Computed values

- Rb<sub>2</sub>PbZnF<sub>6</sub> (Fm-3m, #225): DFT-PBEsol bulk modulus K 60 GPa
- MgCd<sub>5</sub>Se<sub>6</sub> (P3m1, #156): DFT-r2SCAN (remark: without LO-TO splitting) highest Γ-point phonon frequency 298 cm-1
- Ba<sub>2</sub>Pd<sub>2</sub>SiGe<sub>5</sub> (Amm2, #38): vdW-DF2 DOS near E<sub>F</sub> (about ±0.4 eV) 0.432 states/eV per atom, enthalpy of mixing ΔH<sub>mix</sub> from the I4mm end members BaPdSi<sub>3</sub> and BaPdGe<sub>3</sub> 3.931 meV atom⁻¹
- MgHgS2 (Cm): DFT-PBEsol hole conductivity effective mass (directional harmonic mean) 1.145 m_0, shear modulus (VRH average) 21.64 GPa, Hill-averaged Young's modulus 57.54 GPa, Poisson's ratio (Hill) 0.330, polycrystalline longitudinal sound velocity 3.922 km/s
- YSc<sub>4</sub>GaN<sub>6</sub> (P-3m1, #164): r²SCAN-L V/N 11.6 Å^3/atom
- Sc2RuPd (P4/mmm): rev-vdW-DF2 V/N 16.9 Å^3/atom
- CdGaAlSeS<sub>2</sub>Te (P1, #1): DFT-PBEsol static k value 10.3
- pyrite-type GeN<sub>2</sub>: DFT-r2SCAN Poisson's ratio (Hill) 0.150, polycrystalline longitudinal sound velocity 9.644 km/s, transverse sound velocity v<sub>t</sub> of the polycrystalline aggregate 6.186 km/s, Debye temperature from elastic constants 988.9 K
- BeMgGe<sub>2</sub>As<sub>4</sub> (I-42m, #121): BEEF-vdW V/N 23.1 Å^3/atom
- NiFeS<sub>2</sub> (P-4m2, #115): HISS maximum local spin moment 3.594 μ_B
- Sr4Au (P2/m): DFT-r2SCAN DOS near E<sub>F</sub> (about ±0.4 eV) 0.961 states/eV per atom, Γ-point frequency of the computational cell's topmost phonon branch 118.1 cm-1
- Ba<sub>6</sub>HfO<sub>8</sub> (Fm-3m, #225), at 4 GPa: DFT-HSE06 theoretical E<sub>gap</sub> 3.91 eV
- Be<sub>2</sub>Br<sub>3</sub>I (Cm, #8): HSE06+BSE E<sub>b</sub> (lowest direct exciton) 1.462 eV, excitation energy of the lowest-lying bright excitonic state 5.394 eV, refractive index n at 589 nm with electron-hole interaction 1.917
- LiAuO<sub>2</sub> (Cmcm, #63): DFT-HSE06 ρ 7.545 g/cm^3, mean nearest-neighbor separation 2.011 angstrom, unit-cell parameter a 3.415 angstrom, cell parameter along the b axis 10.60 angstrom, cell length c 5.739 angstrom, mean Li-site bond distance (CN = 6) 2.331 angstrom
- V<sub>2</sub>MnRu<sub>2</sub>Ir (I4/mmm, #139): DFT-r2SCAN (remark: not the ground state) net magnetic moment μ 0.91 Bohr magnetons per atom
- Sn<sub>2</sub>HfSiO<sub>8</sub> (C2/m, #12): AM05 V/N 11.1 Å^3/atom
- Cu<sub>2</sub>TeI<sub>6</sub> (R-3, #148): r²SCAN+rVV10 V/N 34.9 Å^3/atom
- WRu<sub>2</sub>Cu (Pmmm, #47): DFT-HSE06 bulk modulus K 282 GPa
- PoGa<sub>2</sub>S<sub>4</sub> (I4/m, #87): DFT (LDA) Debye temperature from elastic constants 247.6 K
- Pb<sub>4</sub>CdS<sub>3</sub>Se<sub>2</sub> (I4mm, #107), +2.25% (110) biaxial strain: DFT-PBEsol V/N 26.7 Å^3/atom
- InGa<sub>3</sub>Al<sub>2</sub>P<sub>6</sub> (Cm, #8): r²SCAN+SOC V/N 21.2 Å^3/atom
- orthorhombic ZnGeN<sub>2</sub> (Pna2<sub>1</sub>, #33), uniaxial [100] strain of +2%: PET-MAD-S 1.6 (machine-learned potential) E<sub>strain</sub> 3.831 meV atom⁻¹, tension-positive uniaxial stress 5.444 GPa
- Ag<sub>2</sub>ZnCl<sub>4</sub> (I-4, #82): DFT-r2SCAN hole conductivity effective mass (directional harmonic mean) 2.424 m_0
- GaAl<sub>2</sub>PSb<sub>2</sub> (Imm2, #44): DFT-PBEsol polycrystalline longitudinal sound velocity 4.991 km/s, transverse sound velocity v<sub>t</sub> of the polycrystalline aggregate 2.825 km/s, Debye temperature from elastic constants 316.5 K
- BaSrSeSO<sub>8</sub> (P3m1, #156), +1% (10-10) biaxial strain, out-of-plane dimension fixed: DFT-HSE06 theoretical E<sub>g</sub> (direct) 6.128 eV
- β-cristobalite SiO<sub>2</sub> (I-42d, #122), +3.6% [110]/[001] shear strain: DFT-r2SCAN E<sub>strain</sub> 1.638 meV atom⁻¹, shear stress σ<sub>s</sub> 0.893 GPa
- HgCd<sub>2</sub>TeSe<sub>2</sub> (Cm, #8): DFT-PBEsol V/N 30.3 Å^3/atom
- Sr<sub>3</sub>Ga<sub>2</sub>SnGe (Imm2, #44): BLYP DOS near E<sub>F</sub> (about ±0.2 eV) 0.291 states/eV per atom
- TaRhCoZn (I-4m2, #119), at 10 GPa: MACE-MPA-0 (machine-learned potential) lowest Γ-point phonon frequency excluding acoustic modes (imaginary reported as negative) 133.1 cm-1
- Sc<sub>6</sub>ZnGeN<sub>8</sub> (P-42m, #111): DFT-PBEsol average electron effective mass 0.44 m_0
- IrNiCu<sub>4</sub> (P4/mmm, #123): DFT-r2SCAN unit-cell parameter a 2.602 angstrom, cell length c 10.49 angstrom, ρ 11.81 g/cm^3, mean nearest-neighbor separation 2.503 angstrom, Ir–neighbour distance averaged over the 12 closest atoms 2.627 angstrom
- KCuCl2 (R-3m), +2% biaxial strain in the (0001) plane: DFT-HSE06 theoretical E<sub>gap</sub> 4.77 eV